DFT results

We ran r2SCAN+rVV10 on Ag$_{2}$BaCl$_{6}$Pb [R3, rhombohedral] and found that its computed minimum direct band gap is 3.17 eV and its computed band gap with SOC is 2.48 eV.

When ordered Ba$_{0.5}$Sr$_{0.5}$AgTeF [P4mm, tetragonal] is calculated with r²SCAN, the computed minimum direct band gap is 1.92 eV and the computed band gap with SOC is 1.72 eV.

When silver hexafluorotantalate (AgTaF$_{6}$) [P4$_{2}$/mcm, tetragonal] is calculated with GW (G0W0 from r2SCAN), the computed minimum direct band gap is 7.32 eV, the quasiparticle weight at the valence band maximum is 0.80, the Z factor at the conduction band edge is 0.85, the computed band gap with SOC is 7.15 eV and the computed E$_{g}$^dir (with SOC) is 7.18 eV.

When AlBaSbSe$_{4}$ [P2$_{1}$/m, monoclinic] is calculated with HSE, the computed minimum direct band gap is 2.42 eV, the computed band gap with SOC is 2.33 eV and the computed E$_{g}$^dir (with SOC) is 2.33 eV.